Calculated properties

According to HSE06 on r2SCAN geometries, an O atom (bonded to 4 Zn; 3.62 Å from the defect) at interstitial H (charge +1; as a hydroxyl; nearest metals Zn at 2.4 Å, Zn at 2.5 Å, Zn at 2.5 Å, Zn at 2.5 Å and In at 2.6 Å) in amorphous In-Zn oxide (In:Zn = 1:3) (remark: such values missed their lab check; a learned potential made the glass) has a nuclear quadrupole coupling constant C_Q of ¹⁷O of 3.18 MHz.
At the r2SCAN on r2SCAN+rVV10 geometries level, the reaction Si-O + H2O → Si-OH + H-O of one molecule with one Si-O bond in Si22C22O33H66 model of organosilicate glass (SiCOH) with a methyl-to-silicon ratio of 1 (attack at the Si of one SiO3C1 unit, 1.63 Å bond taken as typical, leaving O shared by 2 Si with a bridging angle of 148°) (remark: barely checked against measurements; the glass is a bond-switching model; probably about 0.2 eV too low, to judge by coupled cluster on molecules) shows a transition state energy E_TS (referenced to the free gas and pristine glass) of 1.58 eV and a barrier height from the molecule's lowest-energy configuration adjacent to the bond of 1.71 eV.
According to optB88-vdW//rev-vdW-DF2, Al(N(CH3)2)2Cl on Al/Rh-terminated RhAl(110) (remark: the same calculation in rev-vdW-DF2 missed its lab check on binding energies) has an adsorption free energy in the harmonic approximation at 200 °C and 10 Pa of -1.34 eV, an adsorption free energy in the harmonic approximation at 300 °C and 10 Pa of -1.02 eV and an adsorption free energy in the harmonic approximation at 400 °C and 10 Pa of -0.71 eV.
At the DFT-HSE06 level, an O-vacancy defect near the Hf0.5Zr0.5O2(100) (orthorhombic)/SiO2 (amorphous) interface (a-SiO2 side, 0.6 Å from interface 1, local coordination 1 Hf + 1 Si) (remark: one site in one model) shows a total spin moment in charge state +1 of 1 μB, a min. Si-Hf distance across vacancy (charge state +1) of 4.12 Å and a largest atomic Hirshfeld spin population, on Si, charge state +1 of 0.58 μB.
At the DFT-HSE06 level, a stack of SiO2 on Si(001) under 1.5% biaxial compression (interface 1) (remark: one small model of the interface; this method missed its lab check) shows a ΔE_v (Si VBM − a-SiO2 VBM) of 3.54 eV and a height of the amorphous SiO2 conduction band edge above that of Si of 2.98 eV.
According to r2SCAN+rVV10, a C atom (in C3H9Si; bonded to 3 H and Si; one of 3 alike) of the adsorbed product of the step SiMe3Cl → SiMe3* + Cl* on clean m-HfO2(-111) (at a coverage of 0.76/nm²) (remark: the product may have lower forms) has a C-H bond length (min) of 1.09 Å, a maximum bond distance r_max(C–H) of 1.10 Å, an internuclear distance of the carbon-silicon bond of 1.87 Å and a perpendicular height above the outermost heavy atom of the adsorbate-free substrate of 2.3 Å.
According to HSE06 on r2SCAN+rVV10 geometries, Sc-doped wurtzite GaN with Sc on 4.17% of cation sites (zero stress, single Ga46Sc2N48 SQS, lowest-energy unconstrained switching path found, 48 f.u. reversed) has a computed electronic band gap (at the transition state) of 3.15 eV.
According to spin-polarized r2SCAN+rVV10 on geometries relaxed without spin, FE Hf0.5Zr0.5O2(111) (Pca2_1) between (111)-oriented rhodium plates with no voltage across them (6 cation planes thick, ordered alloy, fcc Rh strained to fit the film, abrupt single-domain model, polarization counted from cubic fluorite, polarized from bottom to top, with one O vacancy just under cation plane 3 from the bottom (by its place in the cubic fluorite), on a site that is fourfold in the bulk, one per 45 Å², neutral cell) (remark: not checked against measurements) has a vacancy creation energy referred to O2 at 0 K, with no correction of 6.40 eV.
According to PBEsol on HSE06 geometries, a vacancy of Sn in rutile SnO2 in P42/mnm (charge -2, spin 1, about Ci symmetry) (remark: this charge is never the stable one) has an integrated spin density summed over all O sites of 2.04 electrons and an integrated spin density summed over all Sn sites of -0.04 electrons.
According to transition-state theory on ωB97M-V//PBE0-D3(BJ), the gas-phase reaction SiHMe3 + NH3 → SiHMe2(NH2) + CH4 (remark: not checked against measurements; the barrier from the reactants' complex may be much higher) has a base-10 logarithm of the per-molecule reaction rate in s⁻¹ at 200 °C and p(co-reactant) = 100 Pa of -20.2, a base-10 logarithm of the per-molecule reaction rate in s⁻¹ at 300 °C and p(co-reactant) = 100 Pa of -16.2 and a base-10 logarithm of the per-molecule reaction rate in s⁻¹ at 400 °C and p(co-reactant) = 100 Pa of -13.4.
At the HSE06 (partly with r2SCAN force constants) + T-matrix and Boltzmann transport level, Pd on In's site in bixbyite In2O3 in Ia-3 (S6-symmetric In site, charge +1, no free-carrier scattering, 1e20 defects/cm³) (remark: the same calculation in r2SCAN missed its lab check on dopants that give free carriers; the defect's scattering is probably a little low) shows an average inverse relaxation time for phonon-defect scattering at 0.5 THz of 0.015 ns⁻¹, an average inverse relaxation time for phonon-defect scattering at 1 THz of 0.21 ns⁻¹, an average inverse relaxation time for phonon-defect scattering at 1.5 THz of 0.94 ns⁻¹, an average inverse relaxation time for phonon-defect scattering at 2 THz of 2.8 ns⁻¹, an average inverse relaxation time for phonon-defect scattering at 3 THz of 21 ns⁻¹ and an average inverse relaxation time for phonon-defect scattering at 4 THz of 35 ns⁻¹.
According to LC-ωPBE-D3(BJ)/SMD//B3LYP-D4, aqueous Ge–H oxidation of germanium, modeled as a GeH(GeH3)2-H cluster, with H2SO5 as the oxidant (3 extra explicit H2O, preassociated etchant at 1 mol/L, concerted oxidation) (remark: this method missed its lab check; B3LYP-D4 and ωB97M-V disagree, so the saddle may be misplaced; ωB97M-V's barriers for Ge and SiGe are far above those from measured etch rates) has an activation free energy at 25 °C (largest rise from the reactants or any earlier minimum) of 135.6 kJ/mol and a log10 of the reaction rate per bond in 1/s from the Eyring equation at 25 °C with the preassociated etchant complex at 1 M of -11.0.
At the transition-state theory on rev-vdW-DF2//r2SCAN+rVV10 level, the reaction NH2* + H* → NH* + H2(g) (elimination from an adsorbed fragment; the group's H leaves with the other site's H) at two neighbouring top atoms (Al-NH2 and Al-H) on otherwise H-terminated AlN(0001) (fractional H surface coverage 0.75, slab supercell with 1.00 nm² surface area per side) (remark: not checked against measurements; the surface rearranged as it relaxed) shows a common logarithm of the reaction rate constant over the barrier (s⁻¹) at T = 1100 °C of 8.5, a common logarithm of the reaction rate constant over the barrier (s⁻¹) at T = 1350 °C of 9.2 and a common logarithm of the reaction rate constant over the barrier (s⁻¹) at T = 1600 °C of 9.7.
At the DD-PBE0 on HSE06 geometries level, a Ta_Si center in Si (charge 0, spin 1/2, about D2d symmetry, nucleus: Si with 3 Si at 2.35 Å and 1 Ta at 2.51 Å, 2.51 Å from the atom with the most spin, mean of 4 alike) shows a spin density integrated over the atom's Voronoi cell of 0.028 electrons.
According to r2SCAN on HSE06 geometries, Si_N–H_i in β-Si3N4 (charge +1, spin 1/2, on the N site with 3 Si at a mean 1.74 Å, about Cs symmetry, nucleus: Si with 1 H at 1.47 Å and 3 Si at 2.19 to 2.36 Å, part of the defect and with the most spin) (remark: this charge is never the stable one; the isotropic part lacks core polarization) has a ²⁹Si Fermi contact term of -286 MHz and an A_dip(²⁹Si) (A∥ = A_iso + 2A_dip) of -56.7 MHz.
According to r2SCAN+rVV10, a surface Si atom (bonded to 2 O and C, and to Cl of the adsorbate; 1.9 Å below the adsorbate-free surface's top heavy atom) beside reacted HfCl4 (split into Cl3Hf (on O) and Cl (on Si)) on amorphous SiO2 surface with Si-CH3 species at an areal density of 4.1 nm⁻² (at a coverage of 0.69/nm²) (remark: one small patch, and a learned potential made the glass; other products may be lower) has a Si-O bond length (min) of 1.62 Å, a maximum bond distance r_max(Si–O) of 1.65 Å, an internuclear distance of the silicon-carbon bond of 1.84 Å and a Si–Cl bond length to the adsorbate of 2.05 Å.
According to RPBE, the coincidence interface of Ir(111) with O-terminated α-quartz SiO2(0001) (matched at 13:4 surface cells, rotated by 13.9°, SiO2 strained by -0.4% and -0.4%) (remark: the same calculation in r2SCAN missed its lab check; an idealized interface; the partner has distorted; the bare oxygen-rich face may have a lower form) has a work of adhesion of 2.58 J m-2.
According to r2SCAN-D4/SMD//B3LYP-D4, the aqueous reaction HF + [Si(OH)3(OAl(OH)3)]⁻ → SiF(OH)3 + [Al(OH)4]⁻ (undissociated molecules at 1 mol/L in pure water, no explicit solvent) (remark: checked against only a few measurements; the continuum hydrates HF too weakly; continuum solvation is poor at so high a charge) has a Gibbs free energy change for the reaction at 25 °C of -10.8 kJ/mol.
At the rev-vdW-DF2 level, cyclo[C(CH2CH3)CH2CH2CH2CH2CH]* → cyclo[C(CH2CH3)CH2CH2CH2CHCH]* + H* on Mo(321) (remark: this method missed its lab check) shows a transition-state energy relative to the adsorbed reactant of 0.25 eV and a transition-state energy referenced to the vapor-phase reactant of -1.67 eV.
At the r2SCAN on r2SCAN+rVV10 geometries level, intact adsorbed Mo(NMe2)4 on a-Al2O3 with OH coverage of 7.2 nm⁻² (at a coverage of 0.90/nm²) (remark: one small patch, and a learned potential made the glass; the surface is metastable, as it has a lower form; at best metastable, as a reacted form is lower) shows a ΔE_vac (adsorbate-covered minus adsorbate-free surface) of -1.02 eV.
According to r2SCAN+rVV10, the reaction HfCp(NMe2)3 → Hf(C5H5)(NMe2)2* + NMe2* (HfCp(NMe2)3 = (cyclopentadienyl)tris(dimethylamido)hafnium) at a full inhibitor layer of methanethiol (bound by MeSH → CH3S* + ½ H2; 6.3 per nm²), less one molecule per cell, on clean ruthenium (0001) surface (A = 1.57 nm² per cell) (remark: not checked against measurements; the inhibitors move aside, over an unknown barrier) has an E_TS relative to the separated reactants of 1.31 eV, a ΔE‡ (from the adsorbed state) of 2.09 eV, a ΔE_TS, inhibited minus uninhibited surface, each at its best site of 3.80 eV and a reaction energy from the separated reactants to the adsorbed products of 1.25 eV.
At the HSE06//r2SCAN+rVV10 level, the reaction H(g) → H(surface) on 4H-SiC(0001), with one H on each top Si atom, after adsorbing 4.1 H per nm² (surface area of 0.98 nm² per cell) (remark: r2SCAN+rVV10 missed its lab check on metals; a rebuilt layer, which a real surface needn't reach; on the hexagonally stacked one of this polytype's two terraces) shows an average ΔE of reaction over the coverage range from zero to the present coverage of -1.85 eV.
At the scalar-relativistic r2SCAN level, a two-atom system of uncharged He and S in free space (lowest-lying electronic state obtained) shows a gap from the lowest to the next electron configuration found with the atoms 1.5 Å apart of 0.82 eV, a gap from the lowest to the next electron configuration found with the atoms 1.6 Å apart of 0.16 eV, a gap from the lowest to the next electron configuration found with the atoms 1.8 Å apart of 0.77 eV, a gap from the lowest to the next electron configuration found with the atoms 2 Å apart of 0.70 eV, a gap from the lowest to the next electron configuration found with the atoms 2.2 Å apart of 0.39 eV and a gap from the lowest to the next electron configuration found with the atoms 2.4 Å apart of 0.22 eV.
According to r2SCAN+rVV10, an O atom (bonded to O, and to 2 Cu of the surface; one of 2 alike) of intact adsorbed O3 on adsorbate-free Cu(111) (at a coverage of 1.14/nm²) (remark: at best metastable, as a reacted form is lower) has an O-O bond distance of 1.43 Å, a closest O–Cu contact distance to the surface of 1.94 Å, a maximum O–Cu bond distance to the substrate of 2.04 Å and a perpendicular height above the outermost heavy atom of the adsorbate-free substrate of 1.6 Å.